HfGa₃/AlN(0001̄) interface by r2SCAN with HSE06 band edges (remark: this method failed its lab check) => electron barrier 2.26 eV, hole barrier 3.35 eV
Ru2Si on AlSb(110) by r2SCAN with HSE06 band edges (remark: this method failed a lab check: a barrier's change between two contacts on one III–V crystal; this method failed a lab check: a barrier's change between two nitrides or other such compounds on Si or Ge) => electron barrier 0.96 eV, hole barrier 0.62 eV
C2/m CoGe(100) on P-31m SrSb2O6(10-11) by r2SCAN+rVV10 with HSE06 band edges (remark: this method failed a lab check: a barrier's change between two metals on one substrate) => electron barrier 0.76 eV, hole barrier 4.09 eV
1L-PdSe₂/Ag(111) by r2SCAN+rVV10 with HSE06 band edges (remark: this method failed a lab check: a barrier's change between two contacts, against spectra) => electron barrier 0.755 eV, hole barrier 1.49 eV
pseudobrookite-type Ta₃N₅(110) covered by Zn(0001) by r2SCAN+rVV10 with HSE06 band edges => electron barrier 0.28 eV
magnesium impurity on the gallium site at the Al(001)/GaAs(001) interface, arsenic-terminated, 1.56×10¹⁴ per cm² by HSE06 (remark: an idealized interface; the same calculation in r2SCAN failed its lab check on Si and Ge) => electron barrier 1.24 eV, hole barrier 0.11 eV
MoN(101̄0) [P6₃mc]/MgAl₂O₄(100) [Fd3̄m] stack by r2SCAN+rVV10 with HSE06 band edges (remark: this method failed a lab check: a barrier's change between two metals on one substrate) => electron barrier 2.82 eV, hole barrier 4.45 eV
AuGa₂/InGaAs₂(001) interface by r2SCAN with HSE06 band edges (remark: this method failed a lab check: a barrier's change between two contacts on one III–V crystal; this method failed a lab check: a barrier's change between two nitrides or other such compounds on Si or Ge) => electron barrier 0.10 eV, hole barrier 0.42 eV
1L-SnO/Zn(0001) by r2SCAN+rVV10 with HSE06 band edges (remark: this method failed a lab check: a barrier's change between two contacts, against spectra) => electron barrier 1.574 eV, hole barrier 2.415 eV
YGe₃(001) [Cmcm]/InSe(0001) [P6̄m2] stack by r2SCAN+rVV10 with HSE06 band edges (remark: this method failed a lab check: a barrier's change between two metals on one substrate) => electron barrier -0.23 eV, hole barrier 1.33 eV
Al_Si at the TiSi(001)/Si(111) interface, 1.95×10¹⁴ per cm² by r²SCAN (remark: a nearly equal site gives another shift; an idealized interface; this method failed its lab check) => electron barrier 0.63 eV, hole barrier 0.14 eV
Nb₃Te(111) [Pm3̄n]/RbPrSe₂(0001) [R3̄m] stack by r2SCAN+rVV10 with HSE06 band edges (remark: this method failed a lab check: a barrier's change between two metals on one substrate; 4f levels left out) => electron barrier 2.18 eV, hole barrier 0.34 eV
a-Sc₀.₇Ga₀.₃O₁.₅ deposited on GaN by r2SCAN with hybrid band edges (remark: a learned potential made the glass; this method failed a lab check: barrier for electrons) => electron barrier 1.476 eV
TaB₂/CdSe(0001̄) interface by r2SCAN with HSE06 band edges (remark: this method failed a lab check: a barrier's change between two contacts on one III–V crystal; this method failed a lab check: a barrier's change between two nitrides or other such compounds on Si or Ge) => electron barrier 0.49 eV, hole barrier 0.92 eV
Ni(111) [Fm3̄m]/SrZn₂P₂(0001) [P3̄m1] stack by r2SCAN+rVV10 with HSE06 band edges (remark: this method failed a lab check: a barrier's change between two metals on one substrate) => electron barrier 0.45 eV, hole barrier 0.99 eV
amorphous Tm0.6Al0.4O1.5 on GaN by r2SCAN with hybrid band edges (remark: a learned potential made the glass; this method failed a lab check: barrier for electrons; 4f levels left out) => electron barrier 1.862 eV
zircon-type ZrSiO₄(100) covered by NiAl(110) by r2SCAN+rVV10 with HSE06 band edges => electron barrier 1.80 eV
Ti5Sn3 on H-terminated diamond(111) by r2SCAN with HSE06 band edges (remark: this method failed its lab check) => electron barrier 4.77 eV, hole barrier 0.53 eV
Ru on GaSb(110) by r2SCAN with HSE06 band edges (remark: this method failed a lab check: a barrier's change between two contacts on one III–V crystal; this method failed a lab check: a barrier's change between two nitrides or other such compounds on Si or Ge) => electron barrier 0.27 eV, hole barrier 0.26 eV
Ti5Si3 on 4H-SiC(000-1) by r2SCAN with HSE06 band edges (remark: this method failed its lab check) => electron barrier 1.72 eV, hole barrier 1.41 eV; vs lab value: Ti5Si3 on SiC (α): Schottky barrier for electrons = 0.9 eV (n-type, polycrystalline silicide contact)
Sn-terminated orthorhombic perovskite-type CaSnO₃(010) covered by Co(0001) by r2SCAN+rVV10 with HSE06 band edges => electron barrier 1.23 eV
NiSi(001) [Pnma]/MgF₂(100) [P4₂/mnm] stack by r2SCAN+rVV10 with HSE06 band edges (remark: this method failed a lab check: a barrier's change between two metals on one substrate) => electron barrier 2.36 eV, hole barrier 7.27 eV
Fm-3m ZrB12(111) on R-3m Al4C3(0001) by r2SCAN+rVV10 with HSE06 band edges (remark: this method failed a lab check: a barrier's change between two metals on one substrate) => electron barrier 0.97 eV, hole barrier 1.17 eV
Au3Cu on 4H-SiC(000-1) by r2SCAN with HSE06 band edges (remark: this method failed its lab check) => electron barrier 1.51 eV, hole barrier 1.63 eV